Computed values

[r²SCAN] SrIrSi (P213), (001) surface, 9.7 Å film: surface energy = 1.1 J/m²
[PET-OMAD-S (machine-learned potential)] InGaNAs(1 1 0) surface (#26), 16.4 Å thick layer: surface energy = 0.7 J/m²